| formula | symmetry | theory | shear modulus [GPa] | Young's modulus [GPa] |
|---|---|---|---|---|
| V14N15 | P-6m2, hexagonal | r2SCAN | 244 | 589 |
| NaBiS2 | C2/m | r2SCAN+rVV10 | 32 | 79 |
| K5Ba3Bi4Hf4O24 | P-42m, tetragonal | r2SCAN | 93 | 231 |
| Nb3Al2C | P4132, cubic | r2SCAN+rVV10 | 126 | 313 |
| MgSc5N6 | C2/m, monoclinic | r2SCAN | 137 | 334 |
| Ba3SnS | Pnma, orthorhombic | r2SCAN+rVV10 | 14 | 36 |
| NdAgS2 | R-3m, rhombohedral | r2SCAN+rVV10 | 19 | 52 |
| Pd3Al5 | R-3m, rhombohedral | r2SCAN | 48 | 129 |